According to HSE12s, Mn substituting for Co in CoPt3 in P-6m2 (1 in 9) (remark: doubtful) has a net magnetic moment of the simulation cell (spin only) of 28.3 Bohr magnetons. At the MS2 level, Nb substituting for Sb (site 2 of 4) in Sb8Te3 in R-3m (12.5% Nb) shows an electronic density of states near the Fermi level (within about 0.4 eV) of 0.504 states/eV per atom.